Relaxed structures from a DFT study of these cases:
- the reaction Al* + F* + NH3(g) → Al(NH2)* + HF(g) at a top Al atom (originally bonded to 3 F and 3 O) on fluorinated α-Al2O3(0001), with 10.2 F per nm²
- the reaction Al(NH2)* + 2 F* → Al vacancy + AlF2(NH2)(g) at a top Al atom (originally bonded to 3 F and 3 O) on fluorinated α-Al2O3(0001), with 10.2 F per nm²
- the reaction Al* + 3 F* → Al vacancy + AlF3(g) at a top Al atom (originally bonded to 3 F and 3 O) on fluorinated α-Al2O3(0001), with 10.2 F per nm²
- the reaction Al* + 3 F* + NH3(g) → Al vacancy + AlF2(NH2)(g) + HF(g) at a top Al atom (originally bonded to 3 F and 3 O) on fluorinated α-Al2O3(0001), with 10.2 F per nm²
- a top Al atom (originally bonded to 3 F and 3 O) carrying 1 NH2 (the surface has 1 F fewer) on fluorinated α-Al2O3(0001), with 10.2 F per nm²

They can include metastable forms and reference structures, such as a clean host or a free molecule. Learned potentials proposed many of the starting structures, and made any amorphous part.

A slab (Al56F27H2NO70), relaxed in r2SCAN+rVV10 with the first 42 atoms held:
156
Lattice="12.5758 0 0 -6.2879 10.891 0 0 0 30" pbc="T T F"
F 8.126 1.446 6.001
F 3.639 3.002 6.001
F -0.848 4.56 6
F 7.23 6.113 6.001
F 2.74 7.672 6
F -1.755 9.225 6
F 6.331 10.783 6
Al 0.031 0.167 7.603
Al 8.114 1.724 7.604
Al 3.624 3.28 7.603
Al -0.867 4.836 7.604
Al 7.217 6.391 7.604
Al 2.726 7.947 7.604
Al -1.766 9.503 7.603
F 8.436 0.029 8.319
F 3.944 1.584 8.319
F -0.547 3.14 8.318
F 7.538 4.697 8.318
F 3.046 6.253 8.318
F -1.445 7.808 8.318
F 6.639 9.364 8.318
O 11.106 0.622 8.385
O 1.325 1.072 8.357
O 6.614 2.178 8.385
O 9.409 2.628 8.357
O 2.123 3.734 8.385
O 4.918 4.184 8.357
O -2.368 5.29 8.385
O 0.427 5.74 8.357
O 5.716 6.846 8.385
O -4.065 7.295 8.357
O 1.225 8.402 8.385
O 4.02 8.852 8.357
O -3.267 9.957 8.384
O -0.472 10.407 8.357
Al 5.508 1.033 9.221
Al 1.017 2.589 9.221
Al 9.102 4.145 9.221
Al 4.61 5.701 9.221
Al 0.118 7.257 9.221
Al -4.372 8.813 9.221
Al 3.712 10.369 9.221
Al 2.674 0.478 9.539
Al 10.746 2.034 9.532
Al -2.727 6.692 9.543
Al 5.359 8.242 9.535
Al 0.866 9.807 9.541
Al 6.251 3.583 9.551
Al 1.765 5.134 9.551
O 4.298 0.109 10.477
O 6.815 0.523 10.497
O 9.608 0.901 10.46
O -0.202 1.676 10.451
O 2.328 2.086 10.49
O 5.125 2.453 10.485
O 7.878 3.228 10.462
O 10.412 3.645 10.483
O 0.626 4.014 10.482
O 3.384 4.778 10.469
O 5.915 5.197 10.478
O 8.715 5.571 10.477
O -1.108 6.339 10.474
O 1.418 6.752 10.489
O 4.221 7.122 10.468
O 6.99 7.886 10.459
O -3.061 8.31 10.487
O -0.267 8.687 10.481
O 2.493 9.435 10.465
O 5.02 9.85 10.467
O -4.75 10.238 10.456
Al 0.022 0.016 11.234
Al 8.091 1.577 11.294
Al 3.609 3.128 11.333
Al -0.892 4.685 11.319
Al 7.187 6.227 11.307
Al 2.711 7.768 11.298
Al -1.779 9.352 11.292
Al 0.9 2.611 11.826
Al 8.949 4.182 11.825
Al 4.469 5.687 11.831
Al -0.014 7.245 11.829
Al -4.48 8.793 11.803
Al 3.578 10.341 11.78
Al 5.389 1.056 11.858
O 11.183 0.478 12.545
O 8.388 0.141 12.64
O 1.09 0.949 12.627
O 9.196 2.53 12.607
O 4.7 4.057 12.636
O 0.202 5.604 12.644
O 5.772 6.732 12.622
O 8.305 7.159 12.635
O 1.277 8.302 12.639
O 3.796 8.701 12.641
O 6.581 9.452 12.604
O -3.203 9.856 12.624
O 3.867 1.677 12.673
O 6.706 2.053 12.674
O -0.636 3.232 12.668
O 2.187 3.603 12.663
O 7.439 4.804 12.658
O -2.306 5.145 12.679
O 2.956 6.358 12.668
O -1.519 7.921 12.67
O -0.68 10.291 12.714
Al 10.767 2.059 13.403
Al 2.691 0.562 13.548
Al 5.445 8.309 13.541
Al 0.965 9.905 13.53
Al -2.677 6.783 13.632
Al 6.298 3.672 13.678
Al 1.806 5.202 13.656
Al 6.204 10.813 13.789
Al 8.068 1.631 13.915
Al -0.962 4.664 13.943
Al 7.118 6.24 13.906
Al 2.598 7.778 13.895
Al -1.885 9.328 13.882
Al 3.541 3.12 13.952
F 7.017 0.404 14.71
O 9.653 1.137 14.73
O -0.478 1.459 14.723
F 5.098 2.742 14.74
F 8.705 5.708 14.7
O 6.798 7.792 14.733
O 5.075 9.716 14.657
F -2.273 10.814 14.729
O 2.465 1.961 14.803
O 7.722 3.122 14.809
F 0.579 4.257 14.768
O 3.19 4.66 14.782
O 6 5.154 14.772
O -1.314 6.21 14.783
O 1.482 6.692 14.759
F 4.159 7.249 14.816
O -3.027 8.264 14.752
F -0.336 8.848 14.837
O 2.288 9.322 14.79
O -2.013 3.497 14.946
O -4.897 10.589 14.908
Al 3.601 10.341 15.281
Al 4.483 5.553 15.523
Al -0.026 7.129 15.511
Al -4.553 8.828 15.465
Al 1.081 1.407 15.624
Al 8.932 3.959 15.764
Al 10.879 1.939 16.062
F 10.522 0.198 16.771
F 9.551 2.623 16.97
F 8.642 4.969 17.037
N 0.042 2.037 17.104
F 4.389 5.799 17.141
F -0.03 7.344 17.135
F -4.58 9.056 17.102
H 0.324 2.967 17.414
H 0.02 1.474 17.952

A slab (Al56F27H2NO70), relaxed in r2SCAN+rVV10 with the first 42 atoms held:
156
Lattice="12.5758 0 0 -6.2879 10.891 0 0 0 30" pbc="T T F"
F 8.126 1.446 6.001
F 3.639 3.002 6.001
F -0.848 4.56 6
F 7.23 6.113 6.001
F 2.74 7.672 6
F -1.755 9.225 6
F 6.331 10.783 6
Al 0.031 0.167 7.603
Al 8.114 1.724 7.604
Al 3.624 3.28 7.603
Al -0.867 4.836 7.604
Al 7.217 6.391 7.604
Al 2.726 7.947 7.604
Al -1.766 9.503 7.603
F 8.436 0.029 8.319
F 3.944 1.584 8.319
F -0.547 3.14 8.318
F 7.538 4.697 8.318
F 3.046 6.253 8.318
F -1.445 7.808 8.318
F 6.639 9.364 8.318
O 11.106 0.622 8.385
O 1.325 1.072 8.357
O 6.614 2.178 8.385
O 9.409 2.628 8.357
O 2.123 3.734 8.385
O 4.918 4.184 8.357
O -2.368 5.29 8.385
O 0.427 5.74 8.357
O 5.716 6.846 8.385
O -4.065 7.295 8.357
O 1.225 8.402 8.385
O 4.02 8.852 8.357
O -3.267 9.957 8.384
O -0.472 10.407 8.357
Al 5.508 1.033 9.221
Al 1.017 2.589 9.221
Al 9.102 4.145 9.221
Al 4.61 5.701 9.221
Al 0.118 7.257 9.221
Al -4.372 8.813 9.221
Al 3.712 10.369 9.221
Al 2.673 0.477 9.54
Al 10.749 2.033 9.534
Al 6.25 3.583 9.548
Al -2.727 6.693 9.54
Al 5.358 8.245 9.537
Al 0.867 9.805 9.54
Al 1.765 5.133 9.551
O 4.299 0.106 10.472
O 6.815 0.521 10.491
O 9.614 0.903 10.467
O -0.203 1.672 10.46
O 2.326 2.084 10.492
O 5.125 2.452 10.48
O 7.877 3.228 10.457
O 10.413 3.643 10.484
O 0.625 4.011 10.483
O 3.385 4.778 10.468
O 5.915 5.197 10.474
O 8.714 5.572 10.474
O -1.108 6.337 10.471
O 1.419 6.751 10.486
O 4.22 7.124 10.466
O 6.988 7.891 10.459
O -3.062 8.308 10.484
O -0.267 8.684 10.476
O 2.496 9.439 10.464
O 5.019 9.86 10.481
O -4.75 10.241 10.463
Al 0.028 0.016 11.261
Al 8.086 1.575 11.286
Al 3.611 3.125 11.332
Al -0.892 4.687 11.316
Al 7.185 6.23 11.3
Al 2.711 7.771 11.295
Al -1.779 9.347 11.288
Al 0.905 2.61 11.832
Al 8.943 4.184 11.816
Al 4.467 5.687 11.829
Al -0.011 7.239 11.824
Al -4.484 8.797 11.807
Al 3.583 10.348 11.79
Al 5.387 1.048 11.851
O 8.38 0.139 12.633
O 11.187 0.499 12.596
O 9.179 2.53 12.598
O 4.702 4.056 12.63
O 0.199 5.598 12.638
O 5.77 6.737 12.614
O 8.306 7.156 12.63
O 1.28 8.295 12.627
O 3.799 8.707 12.643
O 6.579 9.47 12.615
O -3.196 9.849 12.618
O 1.081 0.959 12.654
O 3.872 1.672 12.659
O 6.699 2.049 12.664
O -0.632 3.22 12.681
O 2.192 3.602 12.662
O 7.435 4.804 12.65
O -2.304 5.136 12.674
O 2.955 6.355 12.664
O -1.516 7.911 12.665
O -0.676 10.281 12.704
Al 10.738 2.086 13.388
Al 2.703 0.554 13.541
Al 5.446 8.321 13.543
Al 0.964 9.892 13.523
Al -2.669 6.775 13.621
Al 6.292 3.67 13.667
Al 1.809 5.192 13.661
Al 6.211 10.839 13.845
Al 8.044 1.618 13.901
Al -0.953 4.654 13.944
Al 7.108 6.24 13.89
Al 2.595 7.766 13.888
Al -1.88 9.316 13.879
Al 3.544 3.113 13.954
F 7.008 0.393 14.707
O 9.632 1.097 14.712
F 5.106 2.736 14.73
F 8.704 5.691 14.685
O 6.796 7.783 14.722
O -3.018 8.244 14.746
O 5.08 9.72 14.68
F -2.248 10.801 14.723
O 2.497 1.936 14.784
O 7.717 3.112 14.797
F 0.582 4.259 14.758
O 3.2 4.658 14.781
O 6.003 5.149 14.763
O -1.318 6.192 14.786
O 1.48 6.682 14.752
F 4.161 7.252 14.804
F -0.334 8.832 14.823
O 2.273 9.303 14.778
O -0.43 1.459 14.939
O 10.528 3.467 14.908
O -4.85 10.549 14.884
Al 3.586 10.286 15.336
Al 4.49 5.555 15.522
Al -0.024 7.113 15.514
Al -4.545 8.8 15.458
Al 1.217 1.311 15.714
Al 8.899 4.013 15.73
Al 10.708 1.867 15.995
N 10.485 0.183 16.97
F 9.521 2.691 16.963
F 8.582 5 17.015
F 4.43 5.863 17.129
F -0.02 7.378 17.128
F -4.638 9.006 17.093
F 0.785 1.587 17.285
H 5.014 10.604 17.353
H 9.845 0.312 17.748
